Calculated properties

Calculations on a lead-for-zirconium substitution (Pb_Zr) (site 1 of 4) in trigonal HfMoN₆Zr₄ in P3m1 (1-in-16 replacement) with HISS yield a DOS within ~0.4 eV of EF of 0.235 states/eV per atom. With DD-RSH-CAM, we obtain for Ga4Al2P3As3 in Pm a calculated maximum gap around the Fermi energy of 1.944 eV and a calculated E_LUMO − E_HOMO of 1.944 eV. Calculations on a (100) slab of tetragonal InNp₂Pt₂ in P4/mbm (7.6 Å thick film) with HSE06 (remark: not the ground state) yield a total magnetic moment per atom of 1.68 μ_B/atom. With HSE06, we obtain for a neutral O vacancy (site 3 of 3) in Sr2TiPbO6 in P21/c (40-atom cell, from the pure elements) a ΔEf of 1.98 eV. With PBEsol, we obtain for the (001) surface of Ti3Pd4 in I4/mmm (10.2 Å film) a γ_surf of 2.34 J/m2. Calculations on a (010) slab of monoclinic Cd₅MgTe₆ in Cm (20.6 Å thick film) with r2SCAN+D3(BJ)-ATM yield an electron affinity of 3.89 eV. With r2SCAN+D3(BJ)-ATM, we obtain for S substituting for O (next to 1 Hf and 2 V) in V4HfTiO10 in Amm2 (1 in 30) a total magnetization of the cell of 24 μB and a largest atomic spin magnetic moment of 1.628 μB. Calculations on a tellurium-for-bromine substitution (Te_Br) in monoclinic BrCuH₆N₂ in C2/c (dopant: Te, 25%) with r2SCAN yield a total magnetization of the cell of 1 μB and a largest atomic spin magnetic moment of 0.228 μB. With HISS, we obtain for a neutral sulfur vacancy (V_S) (site 3 of 3) in trigonal Ga₄In₄S₃Se₅ in P3m1 (supercell size: 48 atoms) a calculated maximum gap around the Fermi energy of 1.569 eV and a calculated E_LUMO − E_HOMO of 1.569 eV. Calculations on a neutral rhodium vacancy (V_Rh) in rhombohedral MgO₈Rh₃Zn₂ in R3̄m (28-atom host supercell, chemical potentials taken from the elemental phases) with PBEsol yield a ΔEf of 3.04 eV. Calculations on a neutral hafnium vacancy (V_Hf) in a sheet of Hf₂Te₈TiZr (36-atom host supercell, chemical potentials taken from the elemental phases) with r2SCAN+SOC (remark: doubtful: it includes the strain energy of another functional's geometry) yield a ΔEf of 4.75 eV. Calculations on a (100) slab of tetragonal Fe₂La₂O₃S₂ in I4/mmm (3.9 Å thick film) with HSE06 yield a largest atomic spin magnetic moment of 3.489 μB. With PBEsol, we obtain for a neutral O vacancy (next to 1 Ti) in Pb3Zr2TiO9 in P3m1 (30-atom cell, from the pure elements) a ΔEf of 4.79 eV. With PET-OMAD-S (machine-learned potential), we obtain for orthorhombic Hf₃PZn in Cmcm a B0 of 121 GPa. With r2SCAN+SOC, we obtain for a neutral bismuth vacancy (V_Bi) in tetragonal BiScZr in I4/mmm (30-atom host supercell, chemical potentials taken from the elemental phases) a ΔEf of 3.88 eV. With r2SCAN, we obtain for orthorhombic As₂BiLi₁₂P in Imm2 a me* of 0.29 m0.